Calculated properties

Formula  Space group  Case  Method  Remark  a_iso(¹⁷O) [MHz]  Anisotropic ¹⁷O hyperfine coupling constant b (A∥ = a + 2b) [MHz]  ¹⁷O nuclear quadrupole coupling e²Qq/h [MHz]  Atomic spin population (Voronoi partitioning) [electrons]
alpha-aluminium oxide  -  complex of a Mg atom occupying an Al lattice site and a C atom occupying an Al lattice site (MgAl–CAl), charge +2, spin 1, about C1 symmetry, nucleus: O with 2 Al at 1.85 to 1.90 Å and 1 Mg at 1.97 Å, with the most spin  DD-PBE0 on HSE06 geometries  -  -28.2  -64.3  -14.4  0.847
monoclinic ZrO2  P21/c  Ni on Zr's site, charge 0, spin 1, about C1 symmetry, nucleus: O with 1 Ni at 2.18 Å and 2 Zr at 2.25 to 2.28 Å, 2.18 Å from the atom with the most spin  PBEsol on HSE06 geometries  a lower, rearranged state exists; not a gapped ground state in this method  -35.5  -39.1  -8.24  0.742